Calculations on Au2BaO4 (space group I41/a, no. 88) with r²SCAN (remark: doubtful) yield a ΔEf of -1.3 eV per atom.
Calculations on PtPdSi2 (space group Pm) with SCAN (remark: doubtful: it includes the strain energy of another functional's geometry) yield a ΔEf of -0.7 eV per atom.
Calculations on BiGaNi2 (space group Pmn21, no. 31) with MACE-MPA-0 (machine-learned potential) yield a ΔEf of -0.1 eV per atom.
With SCAN, we obtain for ZnRhLa2 (space group P4/mmm, no. 123) (remark: doubtful: it includes the strain energy of another functional's geometry) a ΔEf of -0.5 eV per atom.
With r²SCAN, we obtain for rutile-type tantalum dioxide (remark: doubtful: it includes the strain energy of another functional's geometry) a ΔEf of -2.8 eV per atom.
Calculations on SnSi5C6 (space group P3m1) with SevenNet-0 (machine-learned potential) yield a ΔEf of 0.0 eV per atom.
Calculations on GeHf3O8 (space group Amm2, no. 38) with MACE-MPA-0 (machine-learned potential) yield a ΔEf of -3.2 eV per atom.
Calculations on SnHfGeSiS8 (space group P2, no. 3) with optB88-vdW (remark: doubtful: it includes the strain energy of another functional's geometry) yield a ΔEf of -0.8 eV per atom.
With LDA, we obtain for CuCoPtMo9 (space group P4mm, no. 99) (remark: doubtful: it includes the strain energy of another functional's geometry) a ΔEf of 0.1 eV per atom.
Calculations on AgCu3Ni2Sn2 (space group R3m) with PET-OMat-S (machine-learned potential) yield a ΔEf of 0.0 eV per atom.
Calculations on BiSrS2F (space group P4/nmm, no. 129) with PBE+D3 yield a ΔEf of -1.9 eV per atom.
With PBEsol, we obtain for CuCo (space group R-3m, no. 166) a ΔEf of 0.1 eV per atom.
Calculations on Pb2CdZnO4 (space group P4mm, no. 99) with MACE-MPA-0 (machine-learned potential) (remark: doubtful: it includes the strain energy of another functional's geometry) yield a ΔEf of -1.1 eV per atom.
With PBEsol, we obtain for Sn2Ge3Se5 (space group C2/m, no. 12) a ΔEf of -0.3 eV per atom.
With PBE+D3(BJ), we obtain for SnZnCdO4 (space group Imma, no. 74) (remark: doubtful: it includes the strain energy of another functional's geometry) a ΔEf of -1.4 eV per atom.
With MACE-MPA-0 (machine-learned potential), we obtain for NiIrSi4 (space group R-3m, no. 166) a ΔEf of -0.4 eV per atom.
Calculations on PdHfTe2S2 (space group P2/m, no. 10) with r²SCAN yield a ΔEf of -0.7 eV per atom.
Calculations on SnW3S4Te4 (space group P3m1, no. 156) with PET-OMat-S (machine-learned potential) (remark: doubtful: it includes the strain energy of another functional's geometry) yield a ΔEf of -0.3 eV per atom.
Calculations on Cs3LaBr6 (space group Fm-3m) with r²SCAN yield a ΔEf of -2.2 eV per atom.
With PBE, we obtain for In2NAs (space group Pmm2) a ΔEf of 0.1 eV per atom.
With r²SCAN, we obtain for Mg2Sr (space group I4/mmm, no. 139) (remark: doubtful: it includes the strain energy of another functional's geometry) a ΔEf of 0.0 eV per atom. As measured, Mg2Sr (Laves phase, P63/mmc) has a formation enthalpy of -21.3 kJ/mol.
With PBEsol, we obtain for Au2In2O3S3 (space group C2, no. 5) a ΔEf of -0.5 eV per atom.
Calculations on Pd3CoSi8 (space group Cmmm, no. 65) with PBEsol (remark: doubtful: it includes the strain energy of another functional's geometry) yield a ΔEf of -0.3 eV per atom.
With r²SCAN, we obtain for Al2NP (space group Pmn21, no. 31) a ΔEf of -0.9 eV per atom.